Relaxed structures from a DFT study of a Si vacancy near the interface of Al2O3 on Si(001)

They can include metastable forms and reference structures, such as a clean host or a free molecule. Learned potentials proposed many of the starting structures, and made any amorphous part.

A periodic cell (Al54H4O93Si103, charge -1, net moment 1 μB), relaxed in r2SCAN:
254
Lattice="10.8885 0 0 0 10.8885 0 0.0498 0.3116 31.9149" pbc="T T T"
O 1.446 4.244 0.051
O 4.042 7.099 0.1
Si 8.376 2.585 0.541
Si 0.238 5.299 0.527
Si 5.11 5.923 0.522
Si 6.017 10.435 0.491
Si 7.747 8.766 0.624
Si 10.705 0.451 0.664
Si 2.567 3.188 0.678
Si 3.048 8.263 0.698
Si 6.879 1.341 1.835
Si 1.393 6.966 1.793
Si 6.814 6.976 1.822
Si 1.441 1.551 1.944
Si 9.571 4.166 1.871
Si 9.507 9.7 1.862
Si 4.112 4.339 1.967
Si 4.321 9.68 1.987
Si 5.526 2.841 3.137
Si 8.213 5.595 3.148
Si 2.852 0.157 3.215
Si 0.045 8.318 3.155
Si 8.222 0.137 3.332
Si 0.02 2.857 3.308
Si 2.718 5.661 3.294
Si 5.554 8.269 3.355
Si 6.869 4.219 4.527
Si 9.57 6.961 4.542
Si 1.432 9.674 4.531
Si 4.169 1.536 4.578
Si 1.397 4.248 4.626
Si 9.583 1.5 4.665
Si 4.12 6.957 4.653
Si 6.894 9.643 4.684
Si 0.089 0.125 5.944
Si 2.789 2.874 5.945
Si 5.506 5.561 5.929
Si 5.503 0.156 5.968
Si 8.212 2.893 5.957
Si 0.033 5.613 5.951
Si 2.764 8.337 5.959
Si 8.258 8.287 5.991
Si 1.435 1.496 7.308
Si 6.868 1.519 7.322
Si 4.154 4.222 7.301
Si 9.578 4.245 7.321
Si 6.862 6.924 7.311
Si 1.414 6.963 7.313
Si 4.13 9.679 7.324
Si 9.623 9.669 7.316
Si 2.794 5.583 8.65
Si 2.776 0.138 8.691
Si 8.254 0.152 8.661
Si 0.061 2.859 8.662
Si 5.507 2.882 8.673
Si 8.224 5.595 8.689
Si 0.069 8.32 8.68
Si 5.5 8.297 8.67
Si 4.153 1.509 10.006
Si 1.433 4.223 10.009
Si 6.877 4.23 10.043
Si 4.151 6.914 10.04
Si 9.587 6.978 10.026
Si 6.89 9.669 10.004
Si 9.595 1.51 10.056
Si 1.405 9.665 10.058
Si 5.554 0.179 11.337
Si 0.061 5.6 11.345
Si 0.041 0.131 11.443
Si 2.787 2.846 11.367
Si 8.229 2.884 11.419
Si 5.543 5.579 11.435
Si 2.762 8.264 11.377
Si 8.234 8.326 11.409
Si 4.177 9.666 12.586
Si 4.204 4.13 12.728
Si 9.588 4.303 12.732
Si 1.432 1.505 12.753
Si 6.88 1.516 12.78
Si 1.387 6.91 12.76
Si 6.915 6.964 12.802
Si 9.532 9.688 12.835
Si 2.824 5.49 14.011
Si 5.546 8.454 14.037
Si 2.895 10.99 14
Si 0.035 2.921 14.059
Si 8.162 0.184 14.246
Si 5.492 2.779 14.222
Si 8.279 5.613 14.226
Si 10.877 8.254 14.153
Si 4.173 6.976 15.18
Si 1.477 9.646 15.288
Si 1.565 4.081 15.414
Si 9.56 1.661 15.495
Si 6.886 4.2 15.521
Si 4.413 1.079 15.551
Si 6.501 9.993 15.601
Si 9.533 7.033 15.709
Si 0.531 0.56 16.404
Si 2.402 2.078 16.631
Si 5.68 5.926 16.623
Si 2.681 8.101 16.626
Si 0.501 5.756 16.756
O 1.563 6.979 17.081
Si 7.735 8.355 17.065
Si 8.008 2.727 17.151
O 6.752 7.037 17.213
O 7.088 1.465 17.486
H 4.894 5.37 17.738
H 0.158 0.201 17.796
O 3.575 8.636 17.818
O 0.406 5.029 18.212
O 2.235 2.274 18.266
O 8.428 3.498 18.482
O 8.245 8.921 18.469
O 5.183 0.394 19.038
Al 6.796 1.021 19.23
Al 1.033 3.602 19.259
O 1.485 10.006 19.281
Al 1.62 0.829 19.366
Al 3.73 8.314 19.513
O 8.615 0.645 19.643
O 0.29 2.02 19.633
O 2.47 4.655 19.57
O 5.463 7.71 19.624
O 5.325 4.817 19.794
Al 1.157 6.037 19.785
O 7.889 5.656 19.884
O 2.233 7.471 20.006
Al 6.229 6.212 20.064
O 10.674 7.196 20.101
Al 8.51 9.74 20.058
Al 7.7 3.814 20.156
O 6.591 2.415 20.303
Al 0.817 8.783 20.367
Al 4.403 11.073 20.531
O 2.816 1.004 20.63
Al 9.765 1.583 20.61
Al 3.865 4.453 20.576
O 0.293 4.655 20.604
Al 9.102 6.654 20.739
O 10.119 9.644 20.794
O 6.901 10.238 20.822
O 4.221 9.354 20.875
O 8.066 8.088 21.139
Al 5.975 8.686 21.115
O 9.096 3.157 21.188
O 4.124 3.083 21.637
O 6.058 6.657 21.812
O 10.594 0.936 22.025
Al 5.848 2.529 22.035
O 3.364 5.516 22.02
O 5.082 0.805 22.065
Al 2.891 1.876 22.145
O 6.935 4.092 22.081
O 1.333 9.213 22.122
Al 10.412 4.415 22.159
O 9.083 5.688 22.252
O 1.553 3.072 22.446
Al 10.583 10.044 22.521
Al 6.682 10.889 22.725
Al 4.61 6.478 22.783
O 7.353 1.661 22.861
Al 8.19 8.434 22.932
O 6.214 9.053 22.892
Al 8.309 3.106 22.992
Al 2.162 4.628 22.996
O 0.703 5.581 23.08
Al 7.211 5.573 23.131
O 9.985 8.292 23.191
O 8.374 10.21 23.242
O 3.952 7.963 23.331
O 2.167 0.848 23.38
Al 2.415 8.804 23.412
Al 0.425 1.784 23.509
O 10.059 3.152 23.474
Al 10.904 6.99 23.948
O 5.311 2.776 23.978
O 5.478 5.597 24.01
O 7.684 7.115 24.005
O 10.716 10.846 24.249
O 7.944 4.338 24.345
Al 5.004 9.188 24.326
O 2.991 4.169 24.471
O 5.772 10.828 24.505
O 1.454 7.853 24.576
Al 4.761 4.226 24.728
O 3.193 9.738 24.8
Al 9.101 10.506 24.835
Al 2.17 0.451 25.123
Al 5.119 1.428 25.051
O 1.05 2.05 25.333
O 10.262 6.169 25.377
Al 8.872 5.079 25.603
O 3.484 1.59 25.687
Al 7.401 7.682 25.668
O 5.718 8.287 25.703
O 8.538 9.064 25.719
Al 2.334 3.146 25.852
O 8.577 0.622 26.217
Al 2.025 8.47 26.176
O 1.425 10.24 26.448
O 4.52 4.37 26.507
O 7.732 6.111 26.482
O 5.89 2.031 26.558
O 1.854 4.895 26.637
O 9.875 4.247 26.833
O 3.475 7.449 26.781
Al 0.282 5.776 26.929
Al 3.414 5.72 27.069
Al 7.358 1.384 27.18
O 0.816 7.547 27.188
Al 8.234 9.769 27.379
Al 5.188 8.12 27.45
O 2.77 2.883 27.718
Al 4.745 2.869 27.666
O 7.264 8.312 27.737
Al 0.399 10.889 27.731
Al 9.669 2.996 27.997
O 9.943 9.742 27.985
O 7.964 2.66 28.188
Al 7.626 6.612 28.198
O 7.053 10.907 28.229
O 10.615 1.541 28.342
O 5.665 6.555 28.291
O 4.678 9.425 28.426
Al 10.66 8.151 28.49
O 9.447 6.911 28.555
O 0.512 5.261 28.705
O 4.445 1.361 28.785
Al 1.909 4.217 28.778
Al 2.717 1.557 28.942
O 3.328 5.288 28.851
O 1.799 10.962 28.927
O 5.61 3.777 28.963
Al 5.462 10.766 29.123
O 7.966 5.242 29.319
Al 5.007 5.396 29.416
Al 7.292 3.651 29.533
Al 9.819 5.428 29.626
O 9.904 3.53 29.692
O 1.655 2.728 29.86
O 0.575 8.587 29.908
Al 10.872 2.099 30.159
Al 1.417 9.957 30.36
O 5.717 10.934 30.846
O 0.413 0.452 31.023
O 5.532 5.546 31.038
O 7.532 3.168 31.16
O 10.282 6.027 31.188
H 8.212 8.704 31.153
H 3.427 2.875 31.512
O 2.633 9.638 31.498
O 9.792 1.995 31.884

A periodic cell (Al54H4O93Si103), relaxed in r2SCAN:
254
Lattice="10.8885 0 0 0 10.8885 0 0.0498 0.3116 31.9149" pbc="T T T"
O 1.46 4.244 0.029
O 4.04 7.089 0.087
Si 8.37 2.573 0.527
Si 0.242 5.288 0.512
Si 5.109 5.913 0.508
Si 6.013 10.426 0.479
Si 7.745 8.755 0.607
Si 10.698 0.434 0.654
Si 2.572 3.18 0.662
Si 3.046 8.255 0.677
Si 6.877 1.329 1.823
Si 1.393 6.957 1.776
Si 6.815 6.964 1.805
Si 1.441 1.54 1.923
Si 9.574 4.151 1.854
Si 9.502 9.684 1.851
Si 4.112 4.33 1.956
Si 4.319 9.667 1.972
Si 5.525 2.829 3.123
Si 8.215 5.581 3.129
Si 0.044 8.304 3.14
Si 2.851 0.146 3.197
Si 8.22 0.124 3.318
Si 0.022 2.842 3.292
Si 2.716 5.651 3.279
Si 5.553 8.255 3.338
Si 6.872 4.205 4.508
Si 9.571 6.944 4.525
Si 1.432 9.66 4.512
Si 4.168 1.522 4.561
Si 9.585 1.484 4.648
Si 1.398 4.234 4.608
Si 4.121 6.943 4.636
Si 6.894 9.627 4.668
Si 0.09 0.109 5.928
Si 2.79 2.859 5.929
Si 8.214 2.877 5.941
Si 5.509 5.545 5.912
Si 0.034 5.598 5.935
Si 2.764 8.323 5.942
Si 5.502 0.141 5.951
Si 8.26 8.271 5.975
Si 1.437 1.478 7.288
Si 6.87 1.501 7.302
Si 4.158 4.205 7.282
Si 9.581 4.227 7.304
Si 1.417 6.947 7.293
Si 6.866 6.906 7.291
Si 4.132 9.662 7.306
Si 9.626 9.651 7.297
Si 8.256 0.133 8.646
Si 0.065 2.841 8.649
Si 2.797 5.566 8.633
Si 2.777 0.121 8.675
Si 5.509 2.863 8.658
Si 8.227 5.577 8.674
Si 0.072 8.302 8.666
Si 5.504 8.279 8.653
Si 4.157 1.487 9.987
Si 9.598 1.49 10.036
Si 1.441 4.204 9.991
Si 6.882 4.208 10.023
Si 4.156 6.896 10.02
Si 9.593 6.957 10.009
Si 1.411 9.647 10.04
Si 6.894 9.647 9.985
Si 5.553 0.153 11.321
Si 0.067 5.577 11.329
Si 0.047 0.114 11.432
Si 2.795 2.829 11.356
Si 8.23 2.862 11.409
Si 5.549 5.559 11.422
Si 2.768 8.243 11.367
Si 8.241 8.306 11.396
Si 4.181 9.642 12.574
Si 1.443 1.483 12.737
Si 4.221 4.107 12.715
Si 9.594 4.277 12.713
Si 1.395 6.886 12.741
Si 6.878 1.489 12.758
Si 6.92 6.939 12.784
Si 9.539 9.674 12.816
Si 2.831 5.463 14.005
Si 5.556 8.435 14.036
Si 2.909 10.976 13.996
Si 0.037 2.899 14.057
Si 10.884 8.232 14.136
Si 8.152 0.156 14.234
Si 5.498 2.747 14.224
Si 8.289 5.585 14.221
Si 4.202 6.936 15.162
Si 1.482 9.63 15.259
Si 1.577 4.052 15.407
Si 9.557 1.619 15.469
Si 6.904 4.161 15.507
Si 4.421 1.052 15.567
Si 6.502 9.973 15.606
Si 9.542 7.016 15.688
Si 0.535 0.534 16.419
Si 5.707 5.903 16.644
Si 2.697 8.085 16.624
Si 2.409 2.057 16.652
Si 0.509 5.744 16.721
O 1.574 6.968 17.045
Si 7.768 8.336 17.045
Si 8.004 2.652 17.223
O 6.774 7.023 17.199
O 7.099 1.387 17.548
H 4.939 5.335 17.764
O 3.595 8.622 17.804
H 0.13 11.053 17.797
O 0.41 5.027 18.169
O 2.245 2.261 18.276
O 8.31 8.91 18.426
O 8.451 3.472 18.503
O 5.105 0.457 19.077
Al 6.777 0.932 19.33
Al 0.945 3.645 19.3
O 1.514 10.027 19.265
Al 1.632 0.852 19.377
Al 3.737 8.322 19.513
O 8.655 0.638 19.648
O 2.397 4.658 19.644
O 5.466 7.699 19.628
O 0.29 2.029 19.658
O 5.275 4.837 19.795
Al 1.128 6.077 19.778
O 7.889 5.624 19.895
O 2.234 7.489 19.993
Al 8.559 9.716 20.027
Al 6.232 6.196 20.09
O 10.672 7.255 20.073
Al 7.732 3.786 20.206
O 6.612 2.397 20.328
Al 0.835 8.814 20.366
O 0.118 4.756 20.527
Al 4.352 0.218 20.585
Al 9.777 1.555 20.648
Al 3.835 4.463 20.601
O 2.76 1.016 20.7
Al 9.144 6.596 20.744
O 6.915 10.229 20.681
O 10.153 9.679 20.795
O 4.217 9.367 20.869
O 8.112 8.079 21.114
Al 5.978 8.724 21.071
O 9.126 3.129 21.235
O 4.096 3.077 21.654
O 6.096 6.654 21.825
O 3.398 5.561 22.027
O 5.161 0.783 22.063
O 10.587 0.94 22.084
Al 2.71 2.03 22.115
Al 5.844 2.524 22.057
O 6.943 4.086 22.078
O 1.351 9.244 22.134
Al 10.502 4.369 22.177
O 1.458 3.3 22.256
O 9.101 5.658 22.279
Al 10.581 10.039 22.534
Al 4.655 6.494 22.799
O 6.219 9.09 22.842
Al 6.701 10.915 22.772
O 7.387 1.67 22.898
Al 8.199 8.424 22.901
Al 8.33 3.122 23.012
Al 2.175 4.724 22.998
Al 7.236 5.571 23.126
O 0.718 5.66 23.062
O 9.994 8.312 23.197
O 8.381 10.202 23.22
O 2.068 1.066 23.425
O 3.972 7.958 23.358
Al 2.442 8.81 23.41
O 10.076 3.147 23.548
Al 0.299 1.704 23.664
O 5.322 2.773 23.971
O 5.486 5.584 24.022
Al 10.907 7.02 23.968
O 7.677 7.13 23.993
Al 5.014 9.225 24.298
O 10.678 10.848 24.294
O 2.967 4.112 24.43
O 7.943 4.343 24.351
O 5.836 10.839 24.528
O 1.468 7.893 24.597
O 3.245 9.88 24.634
Al 4.742 4.213 24.715
Al 9.052 10.495 24.841
Al 2.215 0.479 25.128
Al 5.136 1.434 25.052
O 10.262 6.174 25.377
O 1.016 2.016 25.468
Al 8.869 5.087 25.603
O 3.502 1.62 25.707
Al 7.379 7.681 25.656
O 5.701 8.305 25.689
O 8.516 9.058 25.721
Al 2.312 3.162 25.877
O 8.565 0.619 26.219
Al 1.972 8.421 26.236
O 1.48 10.208 26.431
O 4.481 4.36 26.493
O 7.724 6.118 26.474
O 5.893 2.041 26.559
O 1.847 4.918 26.579
O 9.866 4.252 26.836
O 3.454 7.453 26.781
Al 0.273 5.746 26.931
Al 3.393 5.717 27.073
Al 7.351 1.381 27.186
O 0.783 7.518 27.217
Al 5.181 8.124 27.442
Al 8.224 9.764 27.383
O 2.743 2.902 27.747
Al 4.723 2.861 27.654
O 7.247 8.31 27.742
Al 0.409 10.892 27.686
Al 9.669 2.987 27.993
O 9.951 9.738 27.958
O 7.964 2.655 28.188
Al 7.612 6.607 28.194
O 7.044 10.902 28.231
O 10.609 1.528 28.339
O 5.646 6.547 28.271
O 4.662 9.422 28.421
Al 10.631 8.147 28.509
O 9.427 6.903 28.569
O 0.511 5.234 28.703
O 4.429 1.353 28.771
Al 2.703 1.546 28.943
O 5.593 3.77 28.95
Al 1.906 4.202 28.857
O 3.311 5.292 28.858
O 1.787 10.95 28.909
Al 5.449 10.761 29.116
O 7.95 5.23 29.311
Al 4.999 5.391 29.405
Al 7.274 3.64 29.524
Al 9.804 5.411 29.621
O 9.9 3.516 29.692
O 1.647 2.697 29.895
O 0.555 8.573 29.922
Al 10.854 2.073 30.152
Al 1.407 9.945 30.345
O 5.705 10.933 30.839
O 0.4 0.43 31.015
O 5.531 5.536 31.025
H 8.213 8.693 31.138
O 7.521 3.157 31.152
O 10.277 6.013 31.18
H 3.446 2.873 31.504
O 2.633 9.63 31.478
O 9.781 1.975 31.877

A periodic cell (Al54H4O93Si103, charge +2), relaxed in r2SCAN:
254
Lattice="10.8885 0 0 0 10.8885 0 0.0498 0.3116 31.9149" pbc="T T T"
O 1.451 4.238 0.065
O 4.017 7.088 0.128
Si 8.353 2.573 0.517
Si 0.232 5.279 0.517
Si 5.092 5.908 0.51
Si 5.999 10.415 0.477
Si 10.684 0.436 0.641
Si 7.731 8.737 0.608
Si 2.568 3.165 0.663
Si 3.017 8.256 0.685
Si 6.86 1.327 1.828
Si 1.373 6.945 1.813
Si 6.803 6.956 1.822
Si 9.491 9.676 1.846
Si 1.429 1.528 1.93
Si 9.554 4.142 1.873
Si 4.103 4.313 1.968
Si 4.305 9.667 1.994
Si 5.515 2.815 3.129
Si 8.196 5.569 3.14
Si 2.828 0.133 3.208
Si 0.021 8.303 3.152
Si 8.208 0.117 3.312
Si 0.017 2.835 3.293
Si 2.708 5.636 3.285
Si 5.523 8.231 3.344
Si 6.864 4.183 4.523
Si 9.564 6.922 4.537
Si 1.421 9.638 4.531
Si 4.163 1.499 4.57
Si 1.393 4.208 4.622
Si 9.575 1.465 4.652
Si 4.111 6.92 4.659
Si 6.884 9.612 4.666
Si 0.08 0.092 5.933
Si 2.783 2.833 5.932
Si 8.206 2.857 5.947
Si 5.498 5.518 5.92
Si 0.028 5.576 5.939
Si 5.489 0.116 5.953
Si 8.242 8.247 5.973
Si 2.75 8.298 5.955
Si 1.439 1.449 7.291
Si 6.875 1.462 7.303
Si 4.157 4.165 7.287
Si 9.586 4.191 7.308
Si 1.416 6.908 7.304
Si 6.859 6.872 7.294
Si 4.133 9.627 7.311
Si 9.617 9.621 7.298
Si 8.248 0.096 8.65
Si 0.065 2.802 8.647
Si 2.794 5.521 8.634
Si 2.773 0.088 8.672
Si 5.504 2.824 8.655
Si 8.227 5.546 8.666
Si 5.502 8.245 8.652
Si 0.065 8.264 8.659
Si 4.167 1.435 9.99
Si 9.613 1.44 10.032
Si 1.449 4.151 9.995
Si 6.894 4.153 10.01
Si 4.162 6.842 10.014
Si 9.59 6.917 10.006
Si 1.417 9.605 10.03
Si 6.893 9.599 9.987
Si 0.071 5.532 11.312
Si 2.775 8.194 11.345
Si 5.551 10.986 11.327
Si 2.796 2.772 11.364
Si 8.241 2.808 11.388
Si 5.561 5.511 11.406
Si 8.238 8.262 11.394
Si 0.053 10.946 11.426
Si 4.184 9.573 12.579
Si 6.898 1.431 12.739
Si 4.25 4.041 12.705
Si 9.609 4.218 12.689
Si 1.403 6.84 12.718
Si 1.462 1.402 12.751
Si 6.917 6.888 12.781
Si 9.544 9.621 12.809
Si 0.056 2.851 14.037
Si 2.846 5.42 13.967
Si 5.551 8.362 14.05
Si 2.912 10.877 14.023
Si 10.888 8.174 14.115
Si 5.517 2.67 14.21
Si 8.306 5.524 14.184
Si 8.162 10.992 14.218
Si 4.193 6.862 15.188
Si 1.463 9.539 15.3
Si 9.572 1.565 15.448
Si 1.636 3.974 15.35
Si 6.917 4.116 15.463
Si 4.453 0.971 15.557
Si 9.562 6.938 15.647
Si 6.519 9.922 15.595
Si 0.541 0.483 16.447
Si 2.451 1.983 16.644
Si 0.481 5.598 16.688
Si 5.752 5.841 16.655
Si 2.629 7.934 16.686
Si 7.816 8.286 17.028
Si 8.023 2.594 17.245
O 1.534 6.799 17.168
O 6.811 6.982 17.182
O 7.116 1.327 17.537
H 5.012 5.263 17.787
O 3.55 8.531 17.814
H 0.093 11.042 17.819
O 0.193 4.585 17.879
O 2.371 2.186 18.251
O 8.415 8.877 18.374
O 8.406 3.476 18.493
O 5.062 0.558 19.082
Al 6.776 0.92 19.35
Al 0.825 3.739 19.288
O 1.555 10.076 19.253
Al 1.695 0.902 19.381
Al 3.777 8.367 19.533
O 8.703 0.687 19.621
O 2.311 4.75 19.629
O 5.49 7.727 19.61
O 0.345 2.075 19.674
O 5.231 4.886 19.785
O 7.894 5.643 19.892
Al 8.606 9.748 19.963
Al 1.226 6.192 20.089
Al 6.234 6.215 20.09
O 10.732 7.335 20.141
O 2.3 7.586 20.134
Al 7.746 3.803 20.214
O 6.636 2.409 20.336
Al 0.867 8.917 20.394
O 10.907 4.886 20.455
O 6.931 10.224 20.479
Al 4.361 0.277 20.613
Al 3.792 4.486 20.574
Al 9.816 1.574 20.651
Al 9.171 6.614 20.734
O 2.755 1.026 20.76
O 10.174 9.761 20.791
O 4.269 9.423 20.86
Al 6.025 8.781 21.026
O 8.14 8.117 21.094
O 9.163 3.164 21.233
O 4.08 3.107 21.635
O 6.112 6.687 21.819
O 3.386 5.606 21.998
O 5.233 0.811 22.061
O 10.573 0.993 22.127
Al 2.65 2.116 22.106
Al 5.851 2.563 22.054
O 1.443 3.437 22.144
O 6.955 4.117 22.064
Al 10.51 4.399 22.146
O 1.353 9.334 22.157
O 9.103 5.688 22.281
Al 10.573 10.09 22.549
Al 4.658 6.534 22.773
O 6.246 9.165 22.802
O 7.41 1.727 22.946
Al 8.2 8.466 22.881
Al 6.712 10.987 22.883
Al 8.349 3.176 23.021
Al 2.172 4.789 22.998
O 0.736 5.763 22.969
Al 7.236 5.613 23.113
O 9.995 8.365 23.197
O 8.391 10.247 23.235
O 3.983 8 23.344
Al 2.452 8.855 23.407
O 2.028 1.211 23.459
O 10.106 3.214 23.563
Al 0.252 1.723 23.735
O 5.298 2.801 23.96
O 5.469 5.611 23.999
Al 10.911 7.071 23.954
O 7.67 7.176 23.978
O 7.938 4.388 24.345
Al 5.017 9.261 24.279
O 10.682 10.874 24.327
O 2.934 4.139 24.422
O 1.48 7.931 24.594
O 3.262 9.965 24.57
O 5.846 10.875 24.558
Al 4.722 4.246 24.702
Al 9.06 10.506 24.865
Al 2.214 0.514 25.128
Al 5.125 1.473 25.058
O 10.29 6.181 25.348
O 0.988 2.027 25.542
Al 8.876 5.123 25.592
Al 7.374 7.712 25.645
O 3.493 1.658 25.713
O 5.698 8.342 25.677
O 8.524 9.073 25.737
Al 2.302 3.182 25.889
O 8.565 0.636 26.232
Al 1.956 8.429 26.251
O 1.502 10.219 26.428
O 4.472 4.384 26.481
O 7.74 6.16 26.468
O 5.89 2.068 26.56
O 1.846 4.933 26.602
O 9.859 4.29 26.839
O 3.448 7.48 26.776
Al 0.269 5.762 26.928
Al 3.399 5.745 27.074
Al 7.345 1.401 27.187
O 0.764 7.532 27.22
Al 5.183 8.155 27.436
Al 8.224 9.786 27.398
Al 4.719 2.885 27.651
Al 0.415 10.926 27.663
O 2.752 2.925 27.754
O 7.231 8.34 27.751
Al 9.665 3.012 27.985
O 9.961 9.767 27.963
O 7.961 2.677 28.183
Al 7.607 6.636 28.192
O 7.041 10.928 28.243
O 10.61 1.555 28.334
O 5.64 6.567 28.258
O 4.65 9.44 28.426
Al 10.626 8.172 28.518
O 9.411 6.94 28.6
O 0.498 5.257 28.71
O 4.431 1.374 28.78
Al 1.902 4.23 28.834
Al 2.706 1.571 28.945
O 5.589 3.791 28.948
O 3.307 5.32 28.859
O 1.785 10.976 28.909
Al 5.442 10.779 29.111
O 7.939 5.251 29.311
Al 4.997 5.412 29.393
Al 7.27 3.657 29.515
Al 9.791 5.431 29.619
O 9.887 3.531 29.698
O 1.647 2.728 29.897
O 0.561 8.578 29.935
Al 10.859 2.091 30.127
Al 1.404 9.963 30.334
O 5.685 10.926 30.847
O 0.393 0.449 31.009
O 5.513 5.554 31.025
H 8.197 8.667 31.142
O 7.5 3.171 31.154
O 10.256 6.004 31.202
H 3.442 2.863 31.506
O 2.602 9.643 31.509
O 9.76 1.976 31.892
